First-principles data

## ligand exchange [TaO(OH)3(H2O)2] + HSO4⁻ + H⁺ → [Ta(SO4)(OH)3(H2O)2] + H2O in water, ligand, in any protonation state: sulfate
ωB97M-V/SMD//B3LYP-D4 with 12 explicit outer waters results
remark: not checked against measurements, and ωB97M-V/SMD's mean absolute error on binding constants is 1.8 log units
log10 equilibrium constant (25 °C): 3.9
standard Gibbs free energy change for the reaction at 25 °C: -22.4 kJ/mol

## HfF4(100), reaction Hf* + 4 F* + CH3SH(g) → Hf vacancy + HfF3(SCH3)(g) + HF(g) at a top Hf atom (originally bonded to 6 F), 1.52 nm² supercell
ωB97M-V//r2SCAN+rVV10 results
remark: r2SCAN+rVV10 missed its lab check on which materials etch
overall reaction energy per atom removed: 4.63 eV